4H-silicon carbide, (Sc<sub>Si</sub>–Sc<sub>Si</sub>) defect complex, 4H polytype, charge -1, spin 1/2, on the quasi-cubic site of Si and the quasi-cubic site of Si, about C1 symmetry, nucleus: C with 4 Si at 1.89 to 1.92 Å, 3.02 Å from the atom with the most spin / HSE06 / A(¹³C) principal value (smallest in magnitude) 5.32 MHz / middle principal component of the carbon-13 HFC tensor (ordered by magnitude) 5.52 MHz / largest-magnitude principal value of the ¹³C hyperfine tensor 16.9 MHz / part of the ¹³C hyperfine constant a<sub>iso</sub> due to core-electron spin polarization -3.82 MHz
HfO<sub>2</sub> with the monoclinic P21/c structure and 12.5% cationic substitution by Ti, clamped to the polar phase's (001) plane at -2% biaxial strain, in its own lowest orientation, one quasi-random Hf28Ti4O64 cell / HSE06 on r²SCAN+rVV10 geometries (remark: not checked against measurements) / highest occupied state relative to that of the polar Pca2_1 film (anion alignment) -0.06 eV / conduction-band offset relative to the polar Pca21 film (anion-aligned) 0.04 eV
reaction Al(CH3CH(CH2)CH3)(hfac)* → Al(hfac)* + CH3CH(CH2)CH3* on Al/Cu-terminated θ-CuAl2(101), hfac: hexafluoroacetylacetonate / harmonic transition-state theory on optB88-vdW//rev-vdW-DF2 (remark: the same calculation in rev-vdW-DF2 missed its lab check on barriers) / log₁₀ of the forward rate constant k<sub>f</sub> (s⁻¹) at 200 °C 3.1 / log₁₀ of the forward rate constant k<sub>f</sub> (s⁻¹) at 300 °C 4.8 / log₁₀ of the forward rate constant k<sub>f</sub> (s⁻¹) at 400 °C 6.0 / log10 of the reverse rate constant in s⁻¹ at 300 °C, per site at unit coverages 9.8
amorphous InGaZnO_x (In/Ga/Zn molar ratio 1/3/2), O atom (bonded to 1 In, 2 Ga and 1 Zn; 3.97 Å from the defect) at interstitial H (charge -1; as a hydroxyl; nearest metals Zn at 2.4 Å, Ga at 2.4 Å, In at 2.7 Å, Zn at 2.8 Å and Zn at 2.8 Å) / r2SCAN (remark: such values missed their lab check; a learned potential made the glass; metals trap two of the electrons, and in HSE06 such forms are almost never as stable as charge +1) / ¹⁷O quadrupole coupling C_Q (eQV_zz/h) -2.05 MHz / asymmetry η<sub>Q</sub> of the quadrupole coupling tensor 0.39